First-principles data

| crystal | space group | system | measured | functional | result |
|---|---|---|---|---|---|
| TaW4Nb | Cmm2 | - | - | r²SCAN | volume 16.5 Å³ per atom |
| rutile MgF2 | - | - | optical gap 11.8 eV (single crystal, approximate one-photon absorption edge) | mTASK | computed band gap 11.83 eV |
| Zn3TeS2 | I212121 | under biaxial strain of +3% in the (001) plane | - | r²SCAN | E(ε) − E(0) 12.88 meV per atom; direction-averaged in-plane stress σ_ip (positive for tension) 3.268 GPa |
| InHg2CuSe4 | I-4 | under biaxial strain of +0.5% in the (001) plane | - | SevenNet-0 (machine-learned potential) | minimum optical phonon frequency ω_min at the Γ point (imaginary modes negative) 25.22 cm-1 |
| Ti4SiC2Sb | P-6m2 | - | - | SevenNet-l3i5 (machine-learned potential) | E_f -0.81 eV atom⁻¹ |
| Zn3BeTe4 | R3m | +6.75% [1-100]/[0001] shear strain | - | DFT-LDA | computed band gap 1.23 eV |
| SiGeO4 | P1 | +1% biaxial strain in the (100) plane, other dimensions held | - | r²SCANh | computed band gap 6.10 eV |
| ZnPbP2 | I-42d | - | - | mBJ | computed lowest direct bandgap 0.515 eV |